Relaxed structures from a DFT study of Nb on Si's site at the Lomer edge dislocation in Si (Fd-3m)

They can include metastable forms and reference structures, such as a clean host or a free molecule. Learned potentials proposed many of the starting structures, and made any amorphous part.

The defect in the dipole's cell (NbSi559, net moment 1 μB), relaxed in r2SCAN:
560
Lattice="19.118 -19.3038 -1.9265 19.1181 19.3038 1.9234 0 0 15.3992" pbc="T T T"
Si 19.162 -17.242 -0.002
Si 21.192 -15.865 -0.002
Si 17.334 -15.846 -0.002
Si 15.881 -11.683 -0.001
Si 19.618 -11.741 -0.002
Si 23.464 -11.732 -0.002
Si 12.087 -11.613 -0.001
Si 25.446 -10.368 -0.002
Si 14.012 -10.332 -0.001
Si 17.773 -10.32 -0.001
Si 21.544 -10.346 -0.002
Si 8.274 -6.47 0
Si 12.115 -6.473 -0.001
Si 15.821 -6.32 -0.001
Si 19.535 -6.189 -0.001
Si 23.404 -6.158 -0.001
Si 27.358 -6.032 -0.002
Si 31.281 -6.035 -0.003
Si 10.196 -5.236 -0.001
Si 6.494 -5.018 0
Si 13.899 -5.024 -0.001
Si 17.576 -4.822 -0.001
Si 21.403 -4.799 0
Si 25.301 -4.73 0
Si 33.343 -4.741 -0.004
Si 29.322 -4.571 -0.003
Si 9.009 -1.239 -0.001
Si 11.393 -1.242 0
Si 5.412 -0.761 0
Si 14.992 -0.762 0
Si 1.542 -0.705 0.001
Si 18.877 -0.7 0.003
Si 35.911 -0.664 -0.003
Si 22.774 -0.638 0.015
Si 31.998 -0.569 -0.016
Si 26.732 -0.509 -0.013
Si 18.849 -18.591 1.924
Si 17.553 -14.489 1.92
Si 21.382 -14.495 1.922
Si 19.512 -13.111 1.921
Si 23.387 -13.135 1.922
Si 15.798 -12.997 1.92
Si 10.19 -9.016 1.921
Si 14.03 -9.034 1.917
Si 17.779 -8.983 1.922
Si 21.55 -8.952 1.922
Si 25.45 -8.931 1.922
Si 29.314 -8.926 1.922
Si 12.121 -7.75 1.922
Si 8.263 -7.746 1.923
Si 15.877 -7.64 1.921
Si 19.625 -7.56 1.922
Si 23.471 -7.565 1.922
Si 27.378 -7.481 1.922
Si 10.199 -3.99 1.924
Si 6.588 -3.717 1.924
Si 13.811 -3.721 1.923
Si 17.396 -3.461 1.923
Si 21.232 -3.424 1.923
Si 25.184 -3.323 1.922
Si 33.473 -3.346 1.922
Si 29.34 -3.107 1.922
Si 8.512 -2.473 1.924
Si 11.889 -2.477 1.924
Si 4.99 -2.095 1.925
Si 15.41 -2.098 1.923
Si 19.209 -2.053 1.923
Si 23.082 -2.01 1.923
Si 35.574 -2.017 1.922
Si 27.093 -1.876 1.922
Si 31.585 -1.894 1.922
Nb 26.853 1.732 1.924
Si 7.936 1.899 1.924
Si 12.461 1.896 1.924
Si 3.923 2.026 1.924
Si 16.479 2.027 1.924
Si 20.375 2.076 1.924
Si 34.438 2.106 1.921
Si 24.156 2.153 1.924
Si 30.861 2.494 1.922
Si 10.196 3.112 1.924
Si 6.036 3.345 1.924
Si 14.36 3.343 1.924
Si 18.322 3.447 1.924
Si 22.173 3.521 1.924
Si 28.777 3.508 1.922
Si 32.815 3.722 1.922
Si 25.705 3.942 1.922
Si 8.256 7.484 1.924
Si 12.132 7.484 1.924
Si 16.039 7.571 1.924
Si 19.878 7.573 1.924
Si 23.604 7.64 1.923
Si 27.371 7.739 1.923
Si 10.194 8.927 1.924
Si 14.059 8.935 1.924
Si 17.953 8.962 1.924
Si 21.718 9 1.923
Si 25.456 9.014 1.923
Si 29.303 9.001 1.923
Si 23.683 12.999 1.923
Si 16.115 13.137 1.923
Si 19.976 13.116 1.923
Si 18.113 14.503 1.923
Si 21.93 14.492 1.923
Si 29.19 5.033 3.708
Si 19.195 -17.246 3.848
Si 21.212 -15.864 3.848
Si 17.383 -15.843 3.848
Si 15.878 -11.685 3.843
Si 19.616 -11.741 3.845
Si 23.463 -11.732 3.846
Si 12.067 -11.635 3.797
Si 25.446 -10.368 3.846
Si 10.192 -10.293 3.848
Si 13.998 -10.348 3.822
Si 17.77 -10.321 3.846
Si 21.544 -10.346 3.845
Si 8.276 -6.47 3.848
Si 12.116 -6.474 3.846
Si 15.821 -6.321 3.845
Si 19.536 -6.189 3.846
Si 23.404 -6.158 3.845
Si 27.358 -6.031 3.847
Si 31.281 -6.035 3.848
Si 10.197 -5.237 3.848
Si 6.495 -5.019 3.849
Si 13.899 -5.024 3.847
Si 17.576 -4.823 3.846
Si 21.403 -4.799 3.846
Si 25.301 -4.73 3.844
Si 33.343 -4.74 3.849
Si 29.322 -4.571 3.847
Si 9.01 -1.239 3.849
Si 11.393 -1.242 3.849
Si 5.413 -0.761 3.849
Si 14.993 -0.763 3.847
Si 1.542 -0.705 3.849
Si 18.876 -0.702 3.845
Si 35.911 -0.664 3.846
Si 22.773 -0.639 3.832
Si 7.548 0.547 3.849
Si 12.853 0.545 3.848
Si 3.604 0.671 3.849
Si 16.803 0.671 3.848
Si 20.694 0.721 3.843
Si 34.1 0.76 3.849
Si 10.194 4.573 3.849
Si 6.164 4.743 3.849
Si 14.223 4.74 3.849
Si 18.114 4.811 3.849
Si 32.985 5.019 3.84
Si 8.229 6.036 3.849
Si 12.158 6.035 3.848
Si 16.112 6.17 3.85
Si 19.971 6.206 3.848
Si 31.109 6.345 3.797
Si 21.721 10.333 3.849
Si 25.456 10.298 3.848
Si 14.06 10.37 3.849
Si 17.956 10.352 3.85
Si 16.039 11.736 3.849
Si 23.615 11.687 3.848
Si 12.134 11.821 3.849
Si 19.876 11.751 3.849
Si 22.121 15.848 3.849
Si 18.295 15.871 3.849
Si 20.312 17.254 3.848
Si 31.998 -0.569 3.86
Si 26.731 -0.508 3.857
Si 24.595 0.805 3.858
Si 30.593 1.24 3.869
Si 28.257 1.261 3.94
Si 21.929 4.84 3.865
Si 25.573 5.099 3.902
Si 23.647 6.362 3.874
Si 27.41 6.466 3.85
Si 29.29 3.979 5.75
Si 18.848 -18.589 5.773
Si 17.575 -14.484 5.772
Si 21.392 -14.493 5.772
Si 19.527 -13.105 5.772
Si 23.394 -13.133 5.772
Si 15.825 -12.987 5.776
Si 10.197 -9.012 5.773
Si 14.023 -9.047 5.753
Si 17.779 -8.983 5.769
Si 21.549 -8.953 5.769
Si 25.449 -8.932 5.771
Si 29.314 -8.927 5.772
Si 8.266 -7.745 5.774
Si 12.126 -7.748 5.772
Si 15.871 -7.648 5.763
Si 19.625 -7.559 5.77
Si 23.47 -7.566 5.769
Si 27.378 -7.482 5.771
Si 10.199 -3.991 5.774
Si 6.588 -3.717 5.774
Si 13.811 -3.722 5.772
Si 17.394 -3.465 5.771
Si 21.232 -3.419 5.765
Si 25.177 -3.33 5.767
Si 33.472 -3.348 5.778
Si 29.329 -3.111 5.773
Si 8.512 -2.474 5.773
Si 11.889 -2.478 5.774
Si 4.99 -2.095 5.774
Si 15.409 -2.099 5.772
Si 19.205 -2.052 5.771
Si 23.081 -2.001 5.764
Si 35.571 -2.015 5.772
Si 27.078 -1.881 5.782
Si 31.579 -1.904 5.782
Si 7.94 1.898 5.774
Si 12.455 1.895 5.773
Si 3.936 2.025 5.774
Si 16.46 2.022 5.773
Si 20.317 2.056 5.772
Si 24.119 2.116 5.785
Si 34.515 2.1 5.772
Si 27.613 2.446 5.828
Si 31.011 2.493 5.789
Si 10.196 3.111 5.773
Si 6.043 3.345 5.774
Si 14.35 3.342 5.774
Si 18.299 3.439 5.772
Si 22.122 3.467 5.778
Si 25.715 3.733 5.779
Si 32.929 3.734 5.778
Si 8.256 7.484 5.773
Si 12.132 7.483 5.773
Si 16.038 7.572 5.775
Si 19.879 7.571 5.776
Si 23.597 7.659 5.796
Si 27.386 7.747 5.772
Si 10.194 8.927 5.773
Si 14.058 8.935 5.774
Si 17.954 8.961 5.774
Si 21.709 9.009 5.782
Si 25.462 9.013 5.772
Si 23.684 13 5.773
Si 16.115 13.137 5.775
Si 19.977 13.116 5.774
Si 18.113 14.503 5.774
Si 21.93 14.492 5.774
Si 19.196 -17.245 7.698
Si 21.214 -15.863 7.697
Si 17.386 -15.839 7.698
Si 15.894 -11.674 7.699
Si 19.625 -11.737 7.698
Si 23.467 -11.73 7.697
Si 12.113 -11.571 7.699
Si 25.448 -10.367 7.697
Si 10.195 -10.289 7.699
Si 14.036 -10.305 7.699
Si 17.783 -10.312 7.699
Si 21.55 -10.342 7.697
Si 8.278 -6.47 7.699
Si 12.119 -6.474 7.698
Si 15.812 -6.336 7.697
Si 19.534 -6.19 7.694
Si 23.399 -6.162 7.693
Si 27.355 -6.036 7.697
Si 31.279 -6.037 7.697
Si 10.199 -5.238 7.699
Si 6.496 -5.018 7.698
Si 13.901 -5.024 7.697
Si 17.568 -4.832 7.696
Si 21.4 -4.796 7.692
Si 25.296 -4.737 7.693
Si 33.342 -4.744 7.7
Si 29.317 -4.575 7.697
Si 9.008 -1.241 7.698
Si 11.39 -1.244 7.699
Si 5.412 -0.762 7.699
Si 14.982 -0.766 7.697
Si 1.54 -0.705 7.699
Si 18.854 -0.711 7.697
Si 22.732 -0.661 7.697
Si 35.904 -0.663 7.697
Si 26.668 -0.543 7.709
Si 31.964 -0.543 7.699
Si 7.548 0.547 7.699
Si 12.847 0.545 7.698
Si 3.604 0.671 7.699
Si 16.79 0.668 7.698
Si 20.664 0.71 7.697
Si 24.539 0.77 7.702
Si 34.096 0.769 7.698
Si 28.128 1.235 7.735
Si 30.506 1.246 7.701
Si 10.195 4.573 7.698
Si 6.168 4.743 7.698
Si 14.222 4.74 7.698
Si 18.115 4.809 7.698
Si 21.928 4.824 7.7
Si 25.607 5.035 7.701
Si 33.017 5.032 7.701
Si 29.301 5.221 7.686
Si 8.232 6.037 7.698
Si 12.158 6.035 7.698
Si 16.113 6.168 7.699
Si 19.976 6.201 7.699
Si 23.677 6.32 7.7
Si 27.395 6.476 7.698
Si 31.217 6.46 7.689
Si 21.718 10.338 7.705
Si 25.462 10.297 7.697
Si 14.06 10.37 7.699
Si 17.957 10.351 7.7
Si 16.039 11.735 7.7
Si 23.617 11.686 7.698
Si 12.133 11.82 7.699
Si 19.874 11.754 7.702
Si 22.12 15.849 7.698
Si 18.293 15.874 7.698
Si 20.31 17.256 7.698
Si 18.848 -18.589 9.623
Si 17.575 -14.484 9.624
Si 21.392 -14.493 9.623
Si 19.527 -13.105 9.623
Si 23.394 -13.133 9.622
Si 15.825 -12.987 9.622
Si 10.197 -9.011 9.625
Si 14.025 -9.045 9.644
Si 17.781 -8.979 9.626
Si 21.55 -8.951 9.623
Si 25.448 -8.932 9.622
Si 29.314 -8.928 9.622
Si 8.266 -7.744 9.625
Si 12.126 -7.747 9.625
Si 15.872 -7.646 9.633
Si 19.628 -7.554 9.624
Si 23.47 -7.562 9.622
Si 27.377 -7.484 9.622
Si 10.197 -3.992 9.624
Si 6.587 -3.717 9.624
Si 13.808 -3.724 9.624
Si 17.387 -3.469 9.621
Si 21.221 -3.432 9.622
Si 25.165 -3.347 9.622
Si 33.466 -3.342 9.622
Si 29.32 -3.115 9.622
Si 8.51 -2.475 9.623
Si 11.887 -2.478 9.624
Si 4.989 -2.095 9.624
Si 15.405 -2.1 9.623
Si 19.198 -2.059 9.621
Si 23.062 -2.017 9.622
Si 35.569 -2.016 9.622
Si 27.062 -1.911 9.622
Si 31.571 -1.894 9.622
Si 7.94 1.898 9.624
Si 12.453 1.895 9.623
Si 3.937 2.025 9.624
Si 16.455 2.022 9.623
Si 20.312 2.055 9.623
Si 24.106 2.106 9.623
Si 34.518 2.103 9.621
Si 27.615 2.482 9.622
Si 31 2.48 9.622
Si 10.195 3.111 9.624
Si 6.044 3.345 9.623
Si 14.347 3.343 9.623
Si 18.295 3.438 9.623
Si 22.118 3.465 9.623
Si 25.698 3.732 9.622
Si 32.921 3.727 9.622
Si 29.305 3.989 9.622
Si 8.258 7.485 9.623
Si 12.133 7.483 9.623
Si 16.04 7.571 9.623
Si 19.88 7.568 9.623
Si 23.611 7.633 9.623
Si 27.383 7.75 9.623
Si 10.195 8.927 9.623
Si 14.059 8.934 9.623
Si 17.956 8.959 9.623
Si 21.722 8.994 9.623
Si 25.46 9.013 9.623
Si 23.686 12.999 9.622
Si 16.115 13.136 9.626
Si 19.974 13.122 9.623
Si 18.11 14.506 9.624
Si 21.932 14.492 9.623
Si 19.195 -17.246 11.548
Si 21.212 -15.864 11.547
Si 17.383 -15.842 11.548
Si 19.617 -11.739 11.55
Si 23.463 -11.731 11.548
Si 25.446 -10.367 11.548
Si 10.193 -10.292 11.549
Si 17.771 -10.319 11.55
Si 21.544 -10.344 11.548
Si 27.355 -6.036 11.547
Si 31.279 -6.037 11.547
Si 10.197 -5.237 11.55
Si 6.494 -5.018 11.549
Si 33.343 -4.744 11.544
Si 29.317 -4.575 11.547
Si 9.007 -1.241 11.548
Si 11.39 -1.244 11.549
Si 5.412 -0.762 11.549
Si 14.983 -0.765 11.548
Si 1.54 -0.705 11.549
Si 18.853 -0.711 11.547
Si 22.732 -0.662 11.548
Si 35.903 -0.663 11.546
Si 26.668 -0.543 11.535
Si 31.964 -0.543 11.545
Si 7.548 0.547 11.549
Si 12.847 0.545 11.549
Si 3.604 0.671 11.549
Si 16.79 0.668 11.548
Si 20.663 0.71 11.547
Si 24.539 0.771 11.544
Si 34.096 0.769 11.545
Si 28.128 1.235 11.509
Si 30.506 1.246 11.543
Si 10.195 4.573 11.549
Si 6.169 4.743 11.549
Si 14.222 4.74 11.549
Si 18.115 4.809 11.548
Si 21.929 4.823 11.546
Si 25.606 5.035 11.543
Si 33.017 5.031 11.544
Si 8.232 6.037 11.549
Si 12.158 6.035 11.549
Si 16.112 6.168 11.549
Si 19.977 6.201 11.547
Si 23.677 6.32 11.545
Si 27.395 6.475 11.547
Si 17.958 10.35 11.548
Si 21.719 10.338 11.54
Si 25.462 10.297 11.548
Si 14.06 10.369 11.548
Si 16.04 11.733 11.548
Si 23.618 11.686 11.547
Si 12.133 11.819 11.548
Si 19.874 11.754 11.545
Si 22.12 15.849 11.548
Si 18.292 15.874 11.549
Si 20.31 17.255 11.548
Si 15.879 -11.683 11.553
Si 12.068 -11.635 11.6
Si 13.998 -10.347 11.574
Si 8.275 -6.47 11.55
Si 12.116 -6.473 11.551
Si 15.821 -6.32 11.552
Si 19.536 -6.187 11.552
Si 23.4 -6.161 11.551
Si 13.899 -5.024 11.551
Si 17.576 -4.821 11.551
Si 21.402 -4.795 11.553
Si 25.297 -4.737 11.55
Si 29.301 5.221 11.558
Si 31.217 6.46 11.555
Si 27.612 2.447 13.415
Si 23.597 7.658 13.45
Si 18.849 -18.591 13.472
Si 17.554 -14.488 13.475
Si 21.382 -14.494 13.473
Si 19.513 -13.11 13.474
Si 23.387 -13.135 13.473
Si 15.799 -12.996 13.476
Si 10.19 -9.016 13.477
Si 14.03 -9.034 13.48
Si 17.779 -8.983 13.475
Si 21.549 -8.952 13.474
Si 25.449 -8.932 13.473
Si 29.314 -8.926 13.472
Si 12.121 -7.75 13.475
Si 8.263 -7.745 13.475
Si 15.877 -7.64 13.476
Si 19.625 -7.559 13.474
Si 23.47 -7.565 13.475
Si 27.378 -7.482 13.473
Si 10.198 -3.99 13.474
Si 6.587 -3.716 13.474
Si 13.81 -3.72 13.475
Si 17.396 -3.46 13.476
Si 21.233 -3.418 13.48
Si 25.177 -3.33 13.476
Si 33.472 -3.348 13.466
Si 29.329 -3.111 13.47
Si 8.51 -2.473 13.474
Si 11.888 -2.476 13.474
Si 4.989 -2.094 13.474
Si 15.409 -2.097 13.474
Si 19.207 -2.049 13.476
Si 23.082 -2 13.482
Si 35.571 -2.016 13.471
Si 27.078 -1.882 13.461
Si 31.58 -1.904 13.462
Si 7.94 1.898 13.474
Si 12.455 1.895 13.474
Si 3.936 2.025 13.474
Si 16.459 2.022 13.473
Si 20.317 2.055 13.473
Si 24.119 2.115 13.462
Si 34.515 2.1 13.471
Si 31.01 2.492 13.457
Si 10.196 3.111 13.474
Si 6.043 3.345 13.473
Si 14.35 3.343 13.474
Si 18.299 3.439 13.474
Si 22.122 3.467 13.469
Si 25.715 3.733 13.466
Si 32.928 3.734 13.467
Si 29.29 3.979 13.495
Si 8.256 7.485 13.474
Si 12.132 7.483 13.474
Si 16.038 7.572 13.473
Si 19.879 7.57 13.47
Si 27.386 7.747 13.472
Si 10.194 8.926 13.474
Si 14.058 8.935 13.473
Si 17.955 8.96 13.473
Si 21.71 9.009 13.463
Si 25.462 9.013 13.474
Si 23.683 13 13.472
Si 16.115 13.135 13.471
Si 19.977 13.116 13.472
Si 18.113 14.502 13.473
Si 21.93 14.493 13.473
Si 28.255 1.262 15.305
Si 25.574 5.1 15.342
Si 7.548 0.547 15.399
Si 12.853 0.546 15.399
Si 3.604 0.671 15.399
Si 16.804 0.671 15.399
Si 20.695 0.722 15.403
Si 24.596 0.805 15.389
Si 34.1 0.76 15.394
Si 30.591 1.239 15.376
Si 10.194 4.573 15.399
Si 6.164 4.743 15.399
Si 14.223 4.74 15.399
Si 18.115 4.811 15.398
Si 21.929 4.839 15.381
Si 32.985 5.019 15.404
Si 8.229 6.036 15.399
Si 12.158 6.035 15.399
Si 16.112 6.169 15.398
Si 19.971 6.206 15.399
Si 31.11 6.346 15.447
Si 23.647 6.362 15.372
Si 27.411 6.466 15.394
Si 21.721 10.333 15.396
Si 25.456 10.298 15.398
Si 14.06 10.37 15.398
Si 17.957 10.351 15.397
Si 16.039 11.735 15.398
Si 23.615 11.687 15.397
Si 12.134 11.82 15.399
Si 19.876 11.751 15.398
Si 22.119 15.849 15.398
Si 18.293 15.873 15.397
Si 20.31 17.255 15.398
Si 29.19 5.034 15.536
